First-principles data

The band of the Si-O stretch of OH bonded to Si (mixed with the motion of the slab's own bonds; 4 modes per cell) at the reacting site before the step O-H* + SiMe3(NC4H8) → O-SiMe2(NC4H8)* + CH4 on amorphous SiO2 with 4.1 OH per nm² (1.5 nm² cell) was studied in DFT (PBEsol) (remark: not checked against measurements; one small patch, and a learned potential made the glass; rough, from few k-points), where its IIR per cell (in-plane, x + y) equals 410 km/mol.

Within HSE06 hybrid DFT, an interstitial Mo atom (Moᵢ) in ZB GaAs (in the lowest form on its migration path) (remark: the same calculation in r2SCAN missed its lab check) is found to have a relaxation volume for q = +2, EF at the VBM of 12.5 Å³ and a ΔV_rel (q = +2, EF = EC) of 50.0 Å³.

Within DD-PBE0 on HSE06 geometries, a defect pair of B on the N site and a substitutional Mg impurity at the B site (B_N–Mg_B) in hexagonal BN (at the measured lattice, charge 0, spin 1/2, about C1 symmetry, nucleus: N with 3 B at 1.41 to 1.46 Å, 2.67 Å from the atom with the most spin) is found to have an isotropic part of the nitrogen-14 hyperfine tensor of 0.90 MHz, a ¹⁴N anisotropic hyperfine constant b (A∥ = a + 2b) of 1.62 MHz, a CQ(¹⁴N) of 0.52 MHz and a spin-up minus spin-down electron count in the atom's Voronoi cell of 0.029 electrons.

Within detailed balance with unit sticking on optB88-vdW//rev-vdW-DF2, Al(CH₃CH(CH₂)CH₃)3(ads) on RuAl(110) terminated by a mixed Al/Ru layer (remark: the same calculation in rev-vdW-DF2 missed its lab check on binding energies) is found to have a log10(k_des/s⁻¹) at 200 °C of -8.8, a log10(k_des/s⁻¹) at 300 °C of -3.8 and a log10(k_des/s⁻¹) at 400 °C of -0.3.

A Ga atom (with a share of the trapped electrons; neighbours O at 1.89, 1.93 and 1.95 Å; nearest metal Zn at 2.55 Å; 2.29 Å from the defect) at interstitial H (charge -1; as a hydroxyl; nearest metals Ga at 2.3 Å, Zn at 2.3 Å, Zn at 2.6 Å, Zn at 2.7 Å and Zn at 2.8 Å) in In-Ga-Zn oxide (amorphous, 1:3:6 metal atomic ratio) was studied in r2SCAN ΔSCF (remark: not checked against measurements; a learned potential made the glass; metals trap two of the electrons, and in HSE06 such forms are almost never as stable as charge +1; without the cell's charged background, about 0.2 eV higher per unit of positive charge), where its ΔBE(Ga 2p) relative to the Ga mean in the defect-free film equals -0.44 eV.

An ordered monolayer of the thiol C18H38S (R-SH → RS* + ½ H2, R = octadecyl) on bare Cu(110) (5.58 molecules per nm², 1 per cell) was studied in BEEF-vdW on rev-vdW-DF2 geometries (remark: not checked against measurements; without the metal adatoms that real thiolates bind; a thicker slab binds a little more weakly), where its SAM formation energy per molecule vs the unfunctionalized surface and gas-phase precursor (negative if exothermic) equals -1.94 eV.

Within ωB97M-V/SMD//B3LYP-D4, the reaction in water in which the ClO⁻ anion oxidizes the Ge–H bond of GeH₃-H (3 further explicit waters, etchant at 1 mol/L, one-step oxidation) (remark: this method missed its lab check; B3LYP-D4 and ωB97M-V disagree, so the saddle may be misplaced; only the oxidant's O transfer was searched, and its Cl transfer may be much faster; ωB97M-V's barriers for Ge and SiGe are far above those from measured etch rates) is found to have an in vacuo electronic energy contribution to the free energy of activation at 25 °C of 67.2 kJ/mol, a continuum solvation correction ΔΔG_solv to the free-energy barrier at 25 °C of 20.5 kJ/mol, a contribution of the zero-point energy change to the free energy of activation at 25 °C of 1.8 kJ/mol, a thermal contribution to the activation enthalpy (excluding zero-point energy) at 25 °C of -1.8 kJ/mol and a ΔG‡ − ΔH‡ at 25 °C (entropic term, −TΔS‡) of 47.2 kJ/mol.

Within PBE0-D3(BJ)/SMD//B3LYP-D4, the aqueous cleavage of the Si-H bond of SiH(SiH3)2-H (a cluster model of silicon) by HF (2 further explicit waters, etchant at 1 mol/L, associative path) (remark: this method missed its lab check) is found to have a Gibbs free energy barrier at 25 °C (largest rise from the reactants or any preceding minimum) of 115.5 kJ/mol and a log10 of the Eyring rate constant per bond (s⁻¹) at 25 °C and 1 M etchant of -7.4.

A gain peak (mostly the antisymmetric C-H stretch of CH3 bonded to Si) in the infrared difference spectrum (after less before, reacting groups only, field normal to the surface, 20 cm-1 line width) of the step S-H* + SiMe3(NMe2) → S-SiMe3* + HNMe2 on zinc-blende ZnS(110), with one H2S for each top Zn, a third of them split into SH and H (1.2 nm² cell) was studied in r2SCAN+rVV10 (remark: not checked against measurements; the product may have lower forms), where its gain in integrated IR intensity per cell, taken as that of one line of matching height equals 3.1 km/mol.

Within r2SCAN+rVV10, a free-standing (010) film of 6 cation layers cut from antipolar orthorhombic (Pbca) HfO2 (indexed on a 10.0 × 5.2 × 5.0 Å cell, with 2 × (O replaced by 2 F) on each face per 50 Å² cell) (remark: not checked against measurements) is found to have a mean cation–anion bond length in cation layer 1 (numbered from the surface, average of the two faces) of 2.080 Å, a mean cation–anion bond length in cation layer 2 (numbered from the surface, average of the two faces) of 2.132 Å and a mean cation–anion bond length in cation layer 3 (numbered from the surface, average of the two faces) of 2.132 Å.

Within RPBE//rev-vdW-DF2, Al(C₂H₅)I* → Al(C₂H₅)* + I* on Al/Cu-terminated θ-CuAl₂(101) is found to have an Ea from the adsorbed reactant of 0.24 eV.

Within PBEsol on r2SCAN geometries, one impact of a neutral 50 eV Ar atom on H/Si(111) with one H atop every surface Si atom (incident along the normal, aimed at a point 0.1 Å from the highest Si atom, on a line that passes 0.10 Å from H 1.5 Å above the top and 0.10 Å from Si at the top, slab at 0 K, at the moment of the greatest force on the projectile) (remark: not checked against measurements; one trajectory, not a mean) is found to have a potential energy change ΔE_pot from the resting slab and far-off projectile of 12.24 eV.